Computed values

Compound	System	Method	Remark	Result
reaction Ru(dmbd)(CO)3* → Ru(dmbd)(CO)2* + CO* on Ru(10-15) precovered with 1.2 dmbd per nm²	1.69 nm² cell, dmbd: 2,3-dimethylbutadiene	r2SCAN+rVV10//rev-vdW-DF2	the same calculation in rev-vdW-DF2 missed its lab check on clean surfaces' barriers; the clean surface was searched harder than the layer; only an estimate, as no saddle converged; it binds differently on the clean surface	energy of the transition state less that on the clean surface, both relative to the gas 1.13 eV
C on Si's site near the interface of SiO2 on the polar faces of 4H-SiC (model 3)	0.8 Å into the 4H-SiC from interface 1, the Si face, (0001), of 4H-SiC against SiO2, at a site bonded to 3 C + 1 O	HISS	one site in one model; the same calculation in HSE06 missed its lab check	effective correlation energy U (charge 0) 2.55 eV; effective correlation energy U (charge -1) 0.70 eV